Within PBEsol, AlB₄N₅ in I4̄, tetragonal (+1.5% uniaxial strain along [001]) is found to have a volume of 6.7 Å³/atom.